First-principles data

Calculations on the (11-20) facet of hcp hafnium metal (thickness t = 4.8 Å) with GGA-PBE yield a specific surface energy of 1.81 J m-2.

Calculations on the (11-20) facet of InGaN2 (R3m) (thickness t = 8.5 Å) with HSE06@PBE yield an ionisation energy of 6.06 eV.